{"compound": "amorphous In-Ga-Zn oxide (In:Ga:Zn = 1:2:1)", "system": "Ga atom (neighbours O at 1.84, 1.85 and 1.91 Å; H at 1.64 Å; nearest metal Zn at 2.71 Å; 1.64 Å from the defect) at an O vacancy holding one H (charge +1; as H on metal; the missing O was bonded to 2 In and 1 Ga; nearest metals Ga at 1.9 Å, In at 2.3 Å, In at 2.3 Å, Zn at 3.0 Å and In at 3.7 Å)", "method": "HSE06 on r²SCAN geometries", "remark": "such values missed their lab check; a learned potential made the glass", "⁷¹Ga quadrupolar coupling constant C_Q [MHz]": 16.1, "asymmetry η_Q of the quadrupole coupling tensor": 0.56}
{"compound": "monoclinic gallium oxide", "system": "nitrogen interstitial defect (N_i), RTA solution at 300 K, charge-neutral centers with 1 unpaired electron, N_def = 1×10^20 cm^-3", "method": "HSE06 (partly with r²SCAN force constants) + T-matrix and Boltzmann transport", "remark": "the same calculation in r2SCAN missed its lab check; leaves out scattering by the defect's spin or reorientation", "frequency up to which the spectral thermal conductivity integrates to 50% of κ_lat [THz]": 2.1, "phonon MFP at 50% thermal conductivity accumulation [nm]": 77}
{"compound": "GaN(10-10) slab with each top Ga terminated by a single OH and each top N by a single H", "system": "Cl atom (bonded to Ga of the surface; accepting an H bond from O) of reacted SiMe3Cl (split into C3H10OSi (with OH from the slab, with no bond to the surface) and Cl (on Ga)), surface coverage 1.01 nm⁻²", "method": "PBEsol ΔSCF on r²SCAN+rVV10 geometries", "remark": "its lab check passed, but had no case like this; other products may be lower", "Cl 2p3/2 binding energy (referenced to the vacuum level of the adsorbate-free surface, calibrated to one measured line) [eV]": 203.87}
{"compound": "YAl3N4", "space_group": "Cm, monoclinic", "system": "lead incorporated on the aluminum sublattice (PbAl), chemically ordered alloy, 2a site, 4 N neighbors, mean bond length 1.96 Å", "method": "DD-RSH-CAM", "remark": "this method missed its lab check", "highest thermodynamically stable charge state [e]": 1}
{"compound": "amorphous multicomponent oxide with In, Ga and Zn cations in a mole ratio of 3:2:1", "system": "O atom (of a hydroxyl; neighbours Ga at 2.04 Å (which has 5 O), Zn at 2.19 Å (5 O), In at 2.21 Å (7 O); H at 0.974 Å; 0.97 Å from the defect) at interstitial H (charge +1; as a hydroxyl; nearest metals Zn at 2.3 Å, Ga at 2.4 Å, In at 2.6 Å, Ga at 3.0 Å and In at 3.0 Å), 1 eV smearing, energy calibration from the experimental ZnO peak position", "method": "LAK with a full core hole on r²SCAN geometries", "remark": "such values missed their lab check; a learned potential made the glass", "oxygen K-edge photoabsorption onset (defined by σ reaching 0.25 Mb) [eV]": 533.74, "intensity-weighted mean energy of the O K-edge absorption (528–548 eV) [eV]": 539.59, "O K-edge XANES peak energy (peak 1 of 2) [eV]": 536.2, "O K-edge XAS peak position (peak 2 of 2) [eV]": 542.2}
{"compound": "bixbyite In2O3", "space_group": "Ia-3", "system": "Ga on In's site next to Ga on In's site, charge +1, spin 1/2, on the In site with 6 O at a mean 2.18 Å and the In site with 6 O at a mean 2.19 Å, about C1 symmetry, nucleus: Ga with 5 O at 1.90 to 2.06 Å, part of the defect, 2.75 Å from the atom with the most spin", "method": "r²SCAN on HSE06 geometries", "remark": "the isotropic part lacks core polarization; in a test radical the isotropic part was over 25% off the all-electron value", "⁶⁹Ga isotropic hyperfine coupling [MHz]": -34.1, "⁶⁹Ga anisotropic hyperfine parameter b (A∥ = a + 2b) [MHz]": -0.64}
{"compound": "ScAl", "space_group": "Pm-3m, cubic", "system": "isolated [100] nanowire with a diameter of 0.47 nm, made, Al2Sc per period, 3 atoms in total", "method": "r²SCAN", "remark": "not checked against measurements; the relaxation wasn't fully converged; magnetic here, unlike the bulk, perhaps spuriously", "excess energy with respect to bulk at 0 K with metallic aluminum as the reference for surplus atoms [eV/atom]": 1.688, "nominal-area surface energy γ (0 K, excess atoms at the chemical potential of bulk Al metal) [J m-2]": 1.64}
{"compound": "α-PbO2-type TiO2 supercell (16 formula units) containing 1 Y_Ti and 1 Cl_O substitutional defects", "system": "lowest-energy config. found, stress σ = 0", "method": "GGA-PBEsol", "remark": "the same calculation in r2SCAN+rVV10 missed its lab check; the rutile cell can't hold a distortion that may lower it; the α-PbO2-type cell is partly reconstructed; these methods wrongly put other TiO2 phases below rutile; the α-PbO2-type cell's phonons weren't tested", "relative energy (rutile = 0) [meV per formula unit]": -17.3}